At the AK13 level, LiCu2InTiSe4 (P-42m) (remark: doubtful) shows a harmonic mean of the directional hole effective masses of 1.074 m_e.

According to r2SCAN+rVV10, triclinic C$_{16}$H$_{20}$S$_{2}$ (P$\bar{1}$) has a harmonic mean of the directional hole effective masses of 2.985 m_e.

According to vdW-DF2, trigonal LaCuCdAs$_{2}$ (P3m1) (remark: doubtful: the gap is so narrow that the bands may be inverted) has a harmonic mean of the directional hole effective masses of 0.111 m_e.

At the AK13 level, OI-hafnium oxide (+1.5% shear deformation between [001] and [010]) shows a harmonic mean of the directional hole effective masses of 2.498 m_e.